First-principles data

CaTe<sub>2</sub>Cl in Cmcm
functional: a learned potential, which relaxed it where DFT didn't
volume from machine-learning force field relaxation without DFT refinement: 27.93 A^3/atom
formation energy of the structure optimised solely with a machine-learnt potential: -1.388 eV atom⁻¹
ΔE<sub>hull</sub> from MLFF-only structural relaxation: 127 meV per atom

TaRhZn in Cmcm
functional: a learned potential, which relaxed it where DFT didn't
volume from machine-learning force field relaxation without DFT refinement: 15.33 A^3/atom
formation energy of the structure optimised solely with a machine-learnt potential: -0.377 eV atom⁻¹
ΔE<sub>hull</sub> from MLFF-only structural relaxation: 84 meV per atom

MgPd<sub>3</sub>In in I4mm
functional: a learned potential, which relaxed it where DFT didn't
volume from machine-learning force field relaxation without DFT refinement: 15.81 A^3/atom
formation energy of the structure optimised solely with a machine-learnt potential: -0.614 eV atom⁻¹
ΔE<sub>hull</sub> from MLFF-only structural relaxation: 78 meV per atom

Na<sub>2</sub>LiTe<sub>3</sub> in Cmcm
functional: a learned potential, which relaxed it where DFT didn't
volume from machine-learning force field relaxation without DFT refinement: 29.44 A^3/atom
formation energy of the structure optimised solely with a machine-learnt potential: -0.793 eV atom⁻¹
ΔE<sub>hull</sub> from MLFF-only structural relaxation: 90 meV per atom

MoRe in Pm-3m
functional: a learned potential, which relaxed it where DFT didn't
volume from machine-learning force field relaxation without DFT refinement: 15.11 A^3/atom
formation energy of the structure optimised solely with a machine-learnt potential: 0.091 eV atom⁻¹
ΔE<sub>hull</sub> from MLFF-only structural relaxation: 91 meV per atom

yttrium monoiodide in P6<sub>3</sub>/mmc
functional: a learned potential, which relaxed it where DFT didn't
volume from machine-learning force field relaxation without DFT refinement: 28.08 A^3/atom
formation energy of the structure optimised solely with a machine-learnt potential: -0.925 eV atom⁻¹
ΔE<sub>hull</sub> from MLFF-only structural relaxation: 175 meV per atom

ZrB in P63/mmc
functional: a learned potential, which relaxed it where DFT didn't
volume from machine-learning force field relaxation without DFT refinement: 13.67 A^3/atom
formation energy of the structure optimised solely with a machine-learnt potential: -0.759 eV atom⁻¹
ΔE<sub>hull</sub> from MLFF-only structural relaxation: 51 meV per atom

Ca<sub>3</sub>PdSn in Pm-3m
functional: a learned potential, which relaxed it where DFT didn't
volume from machine-learning force field relaxation without DFT refinement: 31.65 A^3/atom
formation energy of the structure optimised solely with a machine-learnt potential: -0.397 eV atom⁻¹
ΔE<sub>hull</sub> from MLFF-only structural relaxation: 294 meV per atom

Na<sub>2</sub>AuGa in P6<sub>3</sub>/mmc
functional: a learned potential, which relaxed it where DFT didn't
volume from machine-learning force field relaxation without DFT refinement: 21.66 A^3/atom
formation energy of the structure optimised solely with a machine-learnt potential: -0.201 eV atom⁻¹
ΔE<sub>hull</sub> from MLFF-only structural relaxation: 18 meV per atom

Ca<sub>2</sub>NiGe in Amm2
functional: a learned potential, which relaxed it where DFT didn't
volume from machine-learning force field relaxation without DFT refinement: 24.01 A^3/atom
formation energy of the structure optimised solely with a machine-learnt potential: -0.411 eV atom⁻¹
ΔE<sub>hull</sub> from MLFF-only structural relaxation: 98 meV per atom

BeAlB in P63/mmc
functional: a learned potential, which relaxed it where DFT didn't
volume from machine-learning force field relaxation without DFT refinement: 9.57 A^3/atom
formation energy of the structure optimised solely with a machine-learnt potential: 0.180 eV atom⁻¹
ΔE<sub>hull</sub> from MLFF-only structural relaxation: 286 meV per atom

La2Hg2Te in P63/mmc
functional: a learned potential, which relaxed it where DFT didn't
volume from machine-learning force field relaxation without DFT refinement: 30.20 A^3/atom
formation energy of the structure optimised solely with a machine-learnt potential: -0.999 eV atom⁻¹
ΔE<sub>hull</sub> from MLFF-only structural relaxation: 99 meV per atom

BiMgO<sub>3</sub> in R-3
functional: the learned potential PET-MAD, at its own relaxed structure and not DFT's
volume from machine-learning force field relaxation without DFT refinement: 13.42 A^3/atom
formation energy of the structure optimised solely with a machine-learnt potential: -1.762 eV atom⁻¹
ΔE<sub>hull</sub> from MLFF-only structural relaxation: 91 meV per atom

Li<sub>2</sub>MgIn<sub>3</sub> in Pmma
functional: a learned potential, which relaxed it where DFT didn't
volume from machine-learning force field relaxation without DFT refinement: 20.25 A^3/atom
formation energy of the structure optimised solely with a machine-learnt potential: -0.231 eV atom⁻¹
ΔE<sub>hull</sub> from MLFF-only structural relaxation: 30 meV per atom

BaPtBe in P2<sub>1</sub>3
functional: a learned potential, which relaxed it where DFT didn't
volume from machine-learning force field relaxation without DFT refinement: 22.37 A^3/atom
formation energy of the structure optimised solely with a machine-learnt potential: -0.481 eV atom⁻¹
ΔE<sub>hull</sub> from MLFF-only structural relaxation: 127 meV per atom

NiCd<sub>2</sub> in I4/mcm
functional: a learned potential, which relaxed it where DFT didn't
volume from machine-learning force field relaxation without DFT refinement: 17.39 A^3/atom
formation energy of the structure optimised solely with a machine-learnt potential: -0.030 eV atom⁻¹
ΔE<sub>hull</sub> from MLFF-only structural relaxation: 22 meV per atom

Cs<sub>3</sub>Au<sub>4</sub> in Immm
functional: a learned potential, which relaxed it where DFT didn't
volume from machine-learning force field relaxation without DFT refinement: 35.19 A^3/atom
formation energy of the structure optimised solely with a machine-learnt potential: -0.121 eV atom⁻¹
ΔE<sub>hull</sub> from MLFF-only structural relaxation: 67 meV per atom

La<sub>2</sub>Lu<sub>4</sub>PdAg<sub>2</sub> in I4/mmm
functional: a learned potential, which relaxed it where DFT didn't
volume from machine-learning force field relaxation without DFT refinement: 25.43 A^3/atom
formation energy of the structure optimised solely with a machine-learnt potential: -0.322 eV atom⁻¹
ΔE<sub>hull</sub> from MLFF-only structural relaxation: 35 meV per atom

CaRh<sub>2</sub>P<sub>4</sub> in I4/mmm
functional: a learned potential, which relaxed it where DFT didn't
volume from machine-learning force field relaxation without DFT refinement: 17.77 A^3/atom
formation energy of the structure optimised solely with a machine-learnt potential: -0.689 eV atom⁻¹
ΔE<sub>hull</sub> from MLFF-only structural relaxation: 188 meV per atom

CaScBiTe in P3m1
functional: a learned potential, which relaxed it where DFT didn't
volume from machine-learning force field relaxation without DFT refinement: 29.44 A^3/atom
formation energy of the structure optimised solely with a machine-learnt potential: -1.227 eV atom⁻¹
ΔE<sub>hull</sub> from MLFF-only structural relaxation: 111 meV per atom

RhTi<sub>4</sub>N<sub>3</sub> in R-3m
functional: a learned potential, which relaxed it where DFT didn't
volume from machine-learning force field relaxation without DFT refinement: 10.82 A^3/atom
formation energy of the structure optimised solely with a machine-learnt potential: -1.498 eV atom⁻¹
ΔE<sub>hull</sub> from MLFF-only structural relaxation: 47 meV per atom

YPb2 in I4/mmm
functional: a learned potential, which relaxed it where DFT didn't
volume from machine-learning force field relaxation without DFT refinement: 27.52 A^3/atom
formation energy of the structure optimised solely with a machine-learnt potential: -0.319 eV atom⁻¹
ΔE<sub>hull</sub> from MLFF-only structural relaxation: 189 meV per atom

BeP in I4/mmm
functional: a learned potential, which relaxed it where DFT didn't
volume from machine-learning force field relaxation without DFT refinement: 15.20 A^3/atom
formation energy of the structure optimised solely with a machine-learnt potential: -0.279 eV atom⁻¹
ΔE<sub>hull</sub> from MLFF-only structural relaxation: 100 meV per atom

TlAl<sub>6</sub>TaS<sub>12</sub> in R-3
functional: a learned potential, which relaxed it where DFT didn't
volume from machine-learning force field relaxation without DFT refinement: 21.32 A^3/atom
formation energy of the structure optimised solely with a machine-learnt potential: -1.058 eV atom⁻¹
ΔE<sub>hull</sub> from MLFF-only structural relaxation: 164 meV per atom